| compound | space group | case | theory | remark | result |
|---|---|---|---|---|---|
| Mg on Ga's site near the interface of amorphous Al2O3 on amorphous InGaZnO4 | - | 2.3 Å into the amorphous InGaZnO4 from interface 1 | TASK | one site in one model; a metastable level in HSE06; the glass itself may hold the carrier; includes a wider rearrangement of the stack; the same calculation in HSE06 missed its lab check | Fermi level above the amorphous InGaZnO4 VBM at which charge states +1 and 0 have equal formation energy 0.68 eV |
| CsCl-type NiAl(110) / Ta-terminated rock-salt TaN(111) (7 atomic planes) / CsCl-type NiAl(110) junction | - | layers given from bottom to top, coincidence supercell of 8:11:8 surface cells, strain ≤ 2.4%, close-packed directions rotated by 8° then 8° from one crystal to the next | PBEsol + Landauer transport | the same calculation in r2SCAN missed its lab check on sharp joins of pure metals; an idealized interface | resistance-area product 2.58 fΩ m²; mean electron reflectivity 72.7 %; Landauer G/A 0.2820 ×10¹⁵ S/m² |
| beta-Ga2O3 | C2/m | Li on Ga's site, on the 4i site with 4 O neighbours at a mean 1.85 Å | r²SCAN | this charge state isn't settled | Li–O nearest-neighbour bond length for charge +1 1.85 Å; off-center distance of the Li dopant, charge state +1 0.15 Å; Li–O nearest-neighbour bond length for charge 0 1.86 Å; off-center distance of the Li dopant, charge state 0 0.12 Å |
| TiSi2 | Fddd | S migration by the interstitial mechanism, at rest S takes a site of Si and pushes that atom out, with a the shortest axis and c the longest, in the fastest direction, along [001], under 1 bar each of H2S and H2, as if the solution stayed dilute and no compound formed | PBEsol + harmonic transition-state theory on rescaled r2SCAN geometries and vibrations | not checked against measurements | log10 permeability in atoms/(m·s) at 100 °C -26.5; log10 permeability in atoms/(m·s) at 400 °C -5.7; log10 permeability in atoms/(m·s) at 800 °C 4.0 |
| amorphous Ga-Zn oxide (Ga:Zn = 5:1) | - | O atom (neighbours Ga at 1.83 Å (which has 3 O), Ga at 1.87 Å (4 O), Zn at 1.89 Å (4 O); 3.31 Å from the defect) at an O vacancy (charge +1; the missing O was bonded to 3 Ga and 1 Zn; nearest metals Ga at 1.6 Å, Zn at 2.2 Å, Ga at 2.5 Å, Ga at 2.5 Å and Ga at 3.2 Å) | HSE06 on r2SCAN geometries | a learned potential made the glass; this form is never the stable one in HSE06 | site-projected s spin magnetisation (PAW sphere) 0.006 electrons; spin-up minus spin-down p occupancy of the atom's PAW sphere 0.052 electrons |
| Os | #194 | substitutional cobalt atom (Co(Os)) | RPBE on r2SCAN geometries | not checked against measurements | heat of solution of Co from bulk cobalt 0.46 eV |
| the gas-phase dissociation InEtCl → InCl + C2H5 | - | - | ωB97M-V//ωB97X-D3(BJ) | not checked against measurements | bond strength (BDE, 0 K) 0.45 eV |
| Rh(CH2CHCH2)3 + CH3CH(CH3)OH → Rh(CH3CH(CH3)O)(CH2CHCH2)2 + CH3CHCH2 (protonolysis, gas phase) | - | - | ωB97M-V//ωB97X-D3(BJ) | this method missed its lab check on activation energies; the saddle lies below the separated products | 298 K activation enthalpy for the singlet channel measured from the separated-reactant asymptote 53.7 kJ/mol |
| gaseous TiCl3(OAc)⁺ | - | doublet, cation of: (acetato)trichlorotitanium | ωB97X-D3(BJ) | - | smallest titanium–chlorine internuclear separation (central atom to ligand) 2.104 Å; longest Ti–Cl distance from the central atom to a ligand 2.281 Å; centre-to-ligand Ti–O distance 1.944 Å; minimum bond angle θ(Cl–Ti–Cl) 69 degrees; max. bond angle Cl-Ti-Cl 112 degrees; θ_min(Cl–Ti–O) 96 degrees |
| hydrogenated amorphous silicon nitride (a-SiN:H, 20 at.% H, Si44N62H26 supercell) | - | one N2 molecule, min.-energy site, 1 cell, d(center–nearest atom) = 2.1 Å in pristine glass, min. contact d(N···H) = 1.99 Å | r2SCAN+rVV10 | not checked against measurements; the glass is a bond-switching model; for the intact gas, which may also react with the glass | incorporation energy E_inc (free-gas reference, negative means bound) 0.30 eV; zero-point energy correction to the solution energy 0.05 eV |
| mono-H-terminated Si(100)-(2×1) (one H bonded to each dimer atom) | - | etch step (*Si)SiF3 → *SiF + SiF2(g) (SiF2 leaving; once the site has reacted with 2 HF), 1.18 nm² surface cell | r2SCAN+rVV10 | - | product-state length of the new Si-F bond 1.62 Å |
| bare CoSi2(111) slab whose topmost trilayer is Si–Co–Si | - | surface Co atom (bonded to 7 Si, and to S of the adsorbate; 0.3 Å below the adsorbate-free surface's top heavy atom) beside intact adsorbed MeSH, surface coverage 0.91 nm⁻² | PBEsol ΔSCF on r2SCAN+rVV10 geometries | its lab check passed, but had no case like this | Co 2p3/2 binding energy shift relative to the substrate peak -0.13 eV |